First-principles data

HfSi2/diamond(100) interface by r²SCAN with HSE06 band edges (remark: this method failed its lab check) -> Schottky barrier Φ_n 3.37 eV, Schottky barrier Φ_p 1.93 eV
C15 MgCu2(100) on SiO2(001) [I-42d] by r²SCAN+rVV10 with HSE06 band edges (remark: this method failed a lab check: a barrier's change between two metals on one substrate) -> Schottky barrier Φ_n 2.33 eV, Schottky barrier Φ_p 5.50 eV
hexagonal AuSn(10-11) on cubic BN(110) by r²SCAN+rVV10 with HSE06 band edges (remark: this method failed a lab check: a barrier's change between two metals on one substrate) -> Schottky barrier Φ_n 2.45 eV, Schottky barrier Φ_p 3.34 eV
hexagonal MoC(10-10) on monoclinic As2Te3(100) by r²SCAN+rVV10 with HSE06 band edges (remark: this method failed a lab check: a barrier's change between two metals on one substrate) -> Schottky barrier Φ_n 0.42 eV, Schottky barrier Φ_p 0.24 eV
CsCl-type PrCd(100) on tetragonal SrO2(001) by r²SCAN+rVV10 with HSE06 band edges (remark: this method failed a lab check: a barrier's change between two metals on one substrate; 4f levels left out) -> Schottky barrier Φ_n 0.33 eV, Schottky barrier Φ_p 4.38 eV
hexagonal MnAs(10-10) on cubic Cu3TaS4(110) by r²SCAN+rVV10 with HSE06 band edges (remark: this method failed a lab check: a barrier's change between two metals on one substrate) -> Schottky barrier Φ_n 1.79 eV, Schottky barrier Φ_p 1.06 eV
P42/mnm TaO2(100) on I-42d AgAlTe2(101) by r²SCAN+rVV10 with HSE06 band edges (remark: this method failed a lab check: a barrier's change between two metals on one substrate) -> Schottky barrier Φ_n 1.07 eV, Schottky barrier Φ_p 0.89 eV
YSb/c-BN(110) interface by r²SCAN with HSE06 band edges (remark: this method failed its lab check) -> Schottky barrier Φ_n 2.72 eV, Schottky barrier Φ_p 3.06 eV
ML MoSi2N4 supported on AuAl2(111) by r²SCAN+rVV10 with HSE06 band edges (remark: this method failed a lab check: a barrier's change between two contacts, against spectra) -> Schottky barrier Φ_n 0.372 eV, Schottky barrier Φ_p 2.005 eV
tetragonal TiAl3(112) on hexagonal ZnO(11-20) by r²SCAN+rVV10 with HSE06 band edges (remark: this method failed a lab check: a barrier's change between two metals on one substrate) -> Schottky barrier Φ_n -0.10 eV, Schottky barrier Φ_p 2.62 eV
Be/ZnSe(001) interface by r²SCAN with HSE06 band edges (remark: this method failed a lab check: a barrier's change between two contacts on one III–V crystal; this method failed a lab check: a barrier's change between two nitrides or other such compounds on Si or Ge) -> Schottky barrier Φ_n 0.88 eV, Schottky barrier Φ_p 1.42 eV
Gd5Si3/Si(100) interface, with segregated Pt by r²SCAN with HSE06 band edges (remark: this method failed its lab check; 4f levels left out) -> Schottky barrier Φ_n 0.35 eV, Schottky barrier Φ_p 0.77 eV
Ag/Cd2SeTe(110) interface by r²SCAN with HSE06 band edges (remark: this method failed a lab check: a barrier's change between two contacts on one III–V crystal; this method failed a lab check: a barrier's change between two nitrides or other such compounds on Si or Ge) -> Schottky barrier Φ_n 0.09 eV, Schottky barrier Φ_p 1.01 eV
Be/AlGaN2(10-10) interface by r²SCAN with HSE06 band edges (remark: this method failed its lab check) -> Schottky barrier Φ_n 1.33 eV, Schottky barrier Φ_p 2.85 eV
tetragonal Zr2Si(101) on α-CdP2(100) by r²SCAN+rVV10 with HSE06 band edges (remark: this method failed a lab check: a barrier's change between two metals on one substrate) -> Schottky barrier Φ_n 0.86 eV, Schottky barrier Φ_p 1.25 eV
ZrC on Si(001) by r²SCAN with HSE06 band edges (remark: this method failed its lab check) -> Schottky barrier Φ_n 0.27 eV, Schottky barrier Φ_p 0.85 eV